- atomic H adsorbed on Ru(0001) precovered with 4.9 C2H5 per nm², 1.02 nm² cell: rev-vdW-DF2 (remark: the layer has a lower arrangement that the search missed; the search may have missed a lower arrangement of the layer) d(H_ads–Ru_surf), shortest 1.88 angstrom